Crystal; Functional; Remark; Site-to-site standard deviation of the energy difference between the OH configuration with two adjacent trapped electrons and the hydride configuration (q = -1) [eV]
interstitial H in amorphous In-Ga-Zn oxide (In:Ga:Zn = 2:1:1); HSE06 (relaxed in HSE06); "a learned potential made the glass; not checked against measurements; some of its traps are shallow in r2SCAN, and may ionise in a larger cell"; 0.41
a-In-Ga-Zn-O (In:Ga:Zn = 2:2:1) containing an H_i defect; r2SCAN; "a learned potential made the glass; not checked against measurements; some of its traps are shallow in r2SCAN, and may ionise in a larger cell"; 0.39
interstitial H in amorphous Ga2O3; HSE06; "a learned potential made the glass; not checked against measurements; some of its traps are shallow in r2SCAN, and may ionise in a larger cell"; 0.45
H interstitial in amorphous In-Ga-O (In:Ga = 1:2); HISS; "a learned potential made the glass; not checked against measurements; some of its traps are shallow in r2SCAN, and may ionise in a larger cell"; 0.40
H interstitial in amorphous In-Ga-O (In:Ga = 1:5); HSE06; "a learned potential made the glass; not checked against measurements; some of its traps are shallow in r2SCAN, and may ionise in a larger cell"; 0.31
interstitial H in amorphous In-Ga oxide (In:Ga = 2:1); r2SCAN; "a learned potential made the glass; not checked against measurements; some of its traps are shallow in r2SCAN, and may ionise in a larger cell"; 0.42
interstitial H in amorphous In-Ga-Zn oxide (In:Ga:Zn = 1:2:1); HSE06; "a learned potential made the glass; not checked against measurements; some of its traps are shallow in r2SCAN, and may ionise in a larger cell"; 0.33
H interstitial in amorphous In-Ga-O (In:Ga = 1:1); DD-PBE0; "a learned potential made the glass; not checked against measurements; some of its traps are shallow in r2SCAN, and may ionise in a larger cell"; 0.36